Calculated properties

When NbIrSn [F-43m] is calculated with GW (G₀W₀@PBEsol), the calculated E_gap is 0.96 eV. When K3PbSe3 [C2/m] is calculated with TASK, the electron effective mass m* is 0.64 m_0.